TiCr2 (space group Fd-3m), Sn substituting for Ti, 1 in 8
functional: LDA
electronic density of states near the Fermi level (within about 0.4 eV): 0.745 states/eV per atom

AgGa2Se4 (space group P-42m), substitutional Li on the Ag site, 1 out of 4
functional: GGA-PBEsol
electronic density of states near the Fermi level (within about 0.4 eV): 0.402 states/eV per atom

HfTa5N6 (space group P-3m1)
functional: r2SCAN+D3(BJ)-ATM
electronic density of states near the Fermi level (within about 0.4 eV): 0.292 states/eV per atom

VRu3Te6 (space group R-3)
functional: HSE
electronic density of states near the Fermi level (within about 0.4 eV): 0.277 states/eV per atom

vanadium diboride (VB2) (space group P-3m1), substitutional Te on the B site, 1 out of 36
functional: LDA
electronic density of states near the Fermi level (within about 0.4 eV): 0.490 states/eV per atom

Ta4CuTe4Se4 (space group I-4m2), substitutional W on the Ta site, 1 out of 8
functional: HSE
electronic density of states near the Fermi level (within about 0.4 eV): 0.347 states/eV per atom

Ta9Zn2Pd25 (space group Immm), middle pair
functional: GGA-PBEsol
electronic density of states near the Fermi level (within about 0.4 eV): 0.432 states/eV per atom
pair interaction energy E_int (negative values indicate attraction): 0.056 eV

WAl4 (space group P1), substitutional Bi on the W site (11-fold site), 1 out of 6
functional: WC
electronic density of states near the Fermi level (within about 0.4 eV): 0.316 states/eV per atom